DFT results

At the revTPSS level, hexagonal barium silicide BaSi2 (P6/mmm) (uniaxial strain ∥ [11-20]: +1%, transverse dimensions constant) shows a density of states within about 0.2 eV of the Fermi energy of 0.582 states/eV per atom, a Fermi-surface average of v_F of 5.634 10⁵ m/s, an energy relative to the unstrained structure of 0.642 meV atom⁻¹ and a uniaxial stress σ (positive in tension) of 0.741 GPa.
According to PET-OMat-S (machine-learned potential), tetragonal ordered Hf0.5Ti0.5O2 (I41md) has a frequency of the lowest Γ-point optical mode (negative values denote imaginary frequencies) of -44.29 cm-1.
According to r²SCAN, monoclinic ordered Cs0.5Rb0.5HSe (Pm) (remark: without LO-TO splitting) has a top zone-centre optical mode of 2369 cm-1.
At the r2SCAN+D3(BJ)-ATM level, monoclinic barium gallium oxide Ba2Ga2O5 (C2/m) (remark: doubtful) shows a hole effective mass (harmonic mean over directions) of 1.395 m_e.